{"formula": "TiSiO4 (titanium orthosilicate)", "sg": "F-43m", "case": "shear strain of +1.2% between the [110] and [001] directions", "xc": "DFT-PBE", "remark": "doubtful", "hole effective mass m_h* harmonically averaged over directions [m₀]": 1.670}
{"formula": "Mg2ZrGeO6", "sg": "Pmm2", "xc": "PW91", "remark": "doubtful", "hole effective mass m_h* harmonically averaged over directions [m₀]": 1.450}
{"formula": "GaAlO3", "sg": "Pmn2_1", "case": "(001) biaxial strain, ε_∥ = +1%, ε_⊥ = 0", "xc": "DFT (LDA)", "remark": "doubtful", "hole effective mass m_h* harmonically averaged over directions [m₀]": 2.479}
{"formula": "YAlO3 (yttrium monoaluminate)", "sg": "R32", "xc": "DFT-PBE", "remark": "doubtful", "hole effective mass m_h* harmonically averaged over directions [m₀]": 1.713}
{"formula": "Ba2ZrSnO6", "sg": "P4/mmm", "case": "biaxial ε_∥ = +2.4%, (001) plane", "xc": "mBJ", "remark": "doubtful", "hole effective mass m_h* harmonically averaged over directions [m₀]": 1.797}
{"formula": "ZnZrI6", "sg": "R3", "case": "shear strain of +4.5% between the [11-20] and [1-100] directions", "xc": "PBE+D3(BJ)", "hole effective mass m_h* harmonically averaged over directions [m₀]": 0.625, "total energy per atom referenced to zero strain [meV/atom]": 1.970, "shear stress [GPa]": 0.383}
{"formula": "LuScO3 (lutetium scandium oxide)", "sg": "P3m1", "xc": "DFT-r2SCAN", "hole effective mass m_h* harmonically averaged over directions [m₀]": 0.911}
{"formula": "GeSnO3", "sg": "Amm2", "xc": "DFT (LDA)", "hole effective mass m_h* harmonically averaged over directions [m₀]": 1.747}